First-principles data

HSE06, of the electrons alone, at long wavelengths predicts that Bi2Si3O9 (P63/m) has a Δn of 0.052 and a RI of 1.789. r2SCAN, of the electrons alone, at long wavelengths predicts that rhombohedral La2 O5 Sr2 (#166) has a Δn of 0.058 and a RI of 1.994. r2SCAN, of the electrons alone, at long wavelengths predicts that rhombohedral Mg1 O3 Pb1 (#148) has a Δn of 0.140 and a RI of 2.189. r2SCAN, of the electrons alone, at long wavelengths predicts that BaSnO3 (C2/c) has a Δn of 0.105 and a RI of 1.797. In experiments on BaSnO3 (Pm-3m), the refractive index is 1.94 (single crystal, at 1000 nm, melt-grown). r2SCAN, of the electrons alone, at long wavelengths predicts that schafarzikite-type ZnSb2O4 has a Δn of 0.070 and a RI of 2.122. HSE06, on the structure from r2SCAN, of the electrons alone, at long wavelengths gives monoclinic Mn1 Nd2 O6 Rh1 (#14) a Δn of 0.064 and a RI of 2.404. PBEsol+U, on the structure from r2SCAN, of the electrons alone, at long wavelengths gives Ca3Mo2O7 (Cmc21) a Δn of 0.258 and a RI of 2.417. r2SCAN, of the electrons alone, at long wavelengths predicts that monoclinic Hf1 O8 W2 (#12) (remark: relaxed again to a c axis 8% longer than its try's) has a Δn of 0.169 and a RI of 1.913. r2SCAN, of the electrons alone, at long wavelengths gives tetragonal Ca2 Ge7 O16 (#117) a Δn of 0.003 and a RI of 1.817. HSE06, of the electrons alone, at long wavelengths gives La8GaAl7O24 (Pm-3m) a Δn of 0.000 and a RI of 2.061. r2SCAN, of the electrons alone, at long wavelengths predicts that Y2O2(O2) (C2/m) has a Δn of 0.144 and a RI of 1.970. r2SCAN, of the electrons alone, at long wavelengths gives TiW2O8 (P-3m1) a Δn of 0.163 and a RI of 2.066. r2SCAN, of the electrons alone, at long wavelengths predicts that zircon-type ScVO4 (I41/amd) has a Δn of 0.187 and a RI of 2.160. r2SCAN, of the electrons alone, at long wavelengths predicts that trigonal Ba1 Ca2 O3 (#164) has a Δn of 0.000 and a RI of 1.942. r2SCAN, of the electrons alone, at long wavelengths gives Y2Si3O9 (P63/mcm) a Δn of 0.013 and a RI of 1.692. HSE06, on the structure from r2SCAN+U, of the electrons alone, at long wavelengths predicts that Mg3NiO4 (Pm-3m) has a Δn of 0.000 and a RI of 1.882.